DFT results

Ag2CaMg5 [Immm]
functional: AM05
electronic DOS in a window of about ±0.2 eV centered on the Fermi energy: 0.485 states/eV per atom